Computed values

reaction Rh(C2H4)2(Cp)* + H* → Rh(C2H4)2* + CpH* on Rh(111) precovered with 12.7 H per nm², simulation cell of 1.57 nm² in the surface plane by RPBE//rev-vdW-DF2 (remark: the barrier may be too high, as the path starts above the reactants' lowest state; only an estimate, as no saddle converged; the clean surface's cell may differ in width; the clean surface's value is doubtful) -> difference in gas-referenced transition-state energy between the covered and clean surfaces (covered − clean) 1.79 eV